With HSE06, we obtain for Na2CsBO3 (#59) a theoretical Eg^dir of 5.27 eV and a theoretical Eg (with SOC) of 5.20 eV.

With HSE06, we obtain for SnSr2Se4 (#11) a theoretical Eg^dir of 2.19 eV, a theoretical Eg (with SOC) of 2.14 eV and a theoretical smallest same-k valence-to-conduction gap with SOC of 2.14 eV.